{"compound": "dimerized Si(100) (2×1) fully covered by OH/H pairs, one per dimer, with the OH groups in line along one side of the row", "system": "P atom (in Cl2P; bonded to 2 Cl, and to Si of the surface) of reacted PCl3 (split into Cl2P (on Si) and Cl (on Si)), adsorption density 0.85 nm⁻²", "method": "HSE06 ΔSCF on r2SCAN+rVV10 geometries", "remark": "its lab check passed, but had no case like this; the surface is metastable, as it has a lower form; other products may be lower; less sure, as electrons probably drifted into a level that the hole pulls down", "P 2p3/2 binding energy (referenced to the vacuum level of the adsorbate-free surface, calibrated to one measured line) [eV]": 136.17}